## bixbyite In2O3, As_O center, spin-polarized, total moment 1 μB at charge state +2 and 0 μB at charge state +1
HSE06 results
remark: it has rearranged away from the named sites; one charge is never the lowest (negative U); the host also self-traps holes; such energies were too low in their lab check
vertical photoluminescence energy for hole capture at charge +1: 0.75 eV
Franck-Condon photoionization energy for hole release from charge +2: 2.32 eV

## anatase TiO2, Cu_Ti center, spin-polarized, total moment 2 μB at charge state -1 and 1 μB at charge state -2
HSE06 results
remark: the host also self-traps holes; such energies were too low in their lab check
vertical photoluminescence energy for hole capture at charge -2: 0.54 eV
Franck-Condon photoionization energy for hole release from charge -1: 2.59 eV

## monoclinic HfO2 [P21/c], Nb on Hf's site next to Si on Hf's site, net spin 2 μB at charge -1 and 1 μB at charge -2, in a metastable form at charge -2
r²SCAN results
remark: the host also self-traps holes; such energies were too low in their lab check
vertical photoluminescence energy for hole capture at charge -2: 3.82 eV

## InGaZnO4 [P2/m, no. 10], H_i–N_O pair, cations ordered, O site, first shell of 2 Ga + 2 Zn with mean distance 2.03 Å, m_tot = 1 μB at q = +3 and 0 μB at q = +2, metastable (not lowest-energy) state at q = +2
DD-r2SCAN results
remark: one charge is never the lowest (negative U); the pair isn't bound at some charges; such values missed their lab check
vertical emission energy for recombination of a conduction band electron with the defect in charge state +3: 0.92 eV
vertical excitation energy from the defect level to the CBM, initial charge state +2: 3.94 eV
vertical photoluminescence energy for hole capture at charge +2: 0.14 eV
Franck-Condon photoionization energy for hole release from charge +3: 3.17 eV

## beta-Ga2O3 [C2/m, no. 12], V_Ga–Zr_Ga pair, on Ga bonded to 4 O at 1.84 Å on average and Ga bonded to 4 O at 1.84 Å on average, magnetization 2 μB per cell at charge +2 and 1 μB per cell at charge +1
r²SCAN results
remark: the same atoms are lower as another defect; one charge is never the lowest (negative U); the spin is unsure; the pair isn't bound at some charges; such energies were too low in their lab check
vertical emission energy for recombination of a conduction band electron with the defect in charge state +2: 0.51 eV

## w-AlN, Ag_Al center, spin-polarized, total moment 3 μB at charge state +1 and 2 μB at charge state 0
r²SCAN results
remark: such energies were too low in their lab check
vertical emission energy for recombination of a conduction band electron with the defect in charge state +1: 3.86 eV
vertical excitation energy from the defect level to the CBM, initial charge state 0: 4.75 eV
vertical photoluminescence energy for hole capture at charge 0: 0.16 eV
Franck-Condon photoionization energy for hole release from charge +1: 1.05 eV

## ordered Hf0.5Zr0.5O2 [Pc, no. 7], Ti_Hf center, spin-polarized, total moment 1 μB at charge state +1 and 0 μB at charge state 0
HSE06 results
remark: the same atoms are lower as another defect; such energies were too low in their lab check
vertical emission energy for recombination of a conduction band electron with the defect in charge state +1: 3.56 eV

## C [Fd-3m], N on C's site, net spin 1 μB at charge 0 and 0 μB at charge -1
r²SCAN results
remark: such energies were too low in their lab check
vertical emission energy for recombination of a conduction band electron with the defect in charge state 0: 0.05 eV
vertical excitation energy from the defect level to the CBM, initial charge state -1: 0.58 eV
vertical photoluminescence energy for hole capture at charge -1: 3.78 eV
Franck-Condon photoionization energy for hole release from charge 0: 4.31 eV

## β-Si3N4, C_N–B_Si pair, N site with 3 Si ligands, mean bond length 1.73 Å, net spin moment 1 μB when the charge is +1 and 0 μB when it is 0
r²SCAN results
remark: such energies were too low in their lab check
vertical emission energy for recombination of a conduction band electron with the defect in charge state +1: 2.82 eV
Franck-Condon photoionization energy for hole release from charge +1: 2.17 eV

## Si-I, Si_i–Bi_Si pair, spin-polarized, total moment 1 μB at charge state 0 and 0 μB at charge state -1
DD-r2SCAN results
remark: it has rearranged away from the named sites; such values missed their lab check
vertical emission energy for recombination of a conduction band electron with the defect in charge state 0: 0.21 eV
vertical excitation energy from the defect level to the CBM, initial charge state -1: 0.28 eV
vertical photoluminescence energy for hole capture at charge -1: 0.87 eV
Franck-Condon photoionization energy for hole release from charge 0: 0.94 eV

## monoclinic ZrO2, Sn_Zr center, spin-polarized, total moment 1 μB at charge state -1 and 0 μB at charge state -2
HSE06 results
remark: one charge is never the lowest (negative U); such energies were too low in their lab check
vertical emission energy for recombination of a conduction band electron with the defect in charge state -1: 0.15 eV
vertical excitation energy from the defect level to the CBM, initial charge state -2: 2.32 eV

## zinc-blende SiGe [F-43m], B on Ge's site next to a vacancy of Ge, an ordered alloy, net spin 1 μB at charge 0 and 0 μB at charge -1
DD-r2SCAN results
remark: the same atoms are lower as another defect; the spin is unsure; a lower electronic state was found; such values missed their lab check
vertical emission energy for recombination of a conduction band electron with the defect in charge state 0: 0.41 eV
Franck-Condon photoionization energy for hole release from charge 0: 0.69 eV

## 4H-SiC [P63mc, no. 186], complex formed by a vacancy on the C sublattice and substitutional vanadium on the Si site, hexagonal-site C plus hexagonal-site Si, spin moment 2 μB at q = +1, 1 μB at q = 0
HSE06 results
remark: the spin is unsure; such energies were too low in their lab check
vertical emission energy for recombination of a conduction band electron with the defect in charge state +1: 1.15 eV
vertical excitation energy from the defect level to the CBM, initial charge state 0: 2.18 eV
vertical photoluminescence energy for hole capture at charge 0: 0.96 eV
Franck-Condon photoionization energy for hole release from charge +1: 1.99 eV

## α-Al2O3 [R-3c, no. 167], Au_Al center, spin-polarized, total moment 0 μB at charge state +2 and 1 μB at charge state +1
HSE06 results
remark: such energies were too low in their lab check
vertical emission energy for recombination of a conduction band electron with the defect in charge state +2: 4.83 eV
vertical excitation energy from the defect level to the CBM, initial charge state +1: 7.58 eV
vertical photoluminescence energy for hole capture at charge +1: 0.53 eV
Franck-Condon photoionization energy for hole release from charge +2: 3.28 eV

## A-La2O3, Co_La center, spin-polarized, total moment 5 μB at charge state +3 and 6 μB at charge state +2
HSE06 results
remark: the same atoms are lower as another defect; may be a broken-symmetry spin state; the spin is unsure; such energies were too low in their lab check
vertical emission energy for recombination of a conduction band electron with the defect in charge state +3: 3.57 eV

## ZB GaAs, Pt_i center, spin-polarized, total moment 1 μB at charge state +1 and 0 μB at charge state 0
r²SCAN results
remark: such energies were too low in their lab check
vertical emission energy for recombination of a conduction band electron with the defect in charge state +1: 0.67 eV
Franck-Condon photoionization energy for hole release from charge +1: 0.28 eV

## rutile SnO2 [P42/mnm], Ca on Sn's site, net spin 2 μB at charge 0 and 1 μB at charge -1
HISS results
remark: such values missed their lab check
vertical emission energy for recombination of a conduction band electron with the defect in charge state 0: 1.05 eV
vertical excitation energy from the defect level to the CBM, initial charge state -1: 3.85 eV
vertical photoluminescence energy for hole capture at charge -1: 0.20 eV
Franck-Condon photoionization energy for hole release from charge 0: 3.00 eV

## α-quartz SiO2 [P3221, no. 154], Zr_Si–Zr_Si pair, spin-polarized, total moment 1 μB at charge state +1 and 0 μB at charge state 0
HSE06 results
remark: it has rearranged away from the named sites; the pair isn't bound at some charges; such energies were too low in their lab check
vertical emission energy for recombination of a conduction band electron with the defect in charge state +1: 4.95 eV
Franck-Condon photoionization energy for hole release from charge +1: 2.87 eV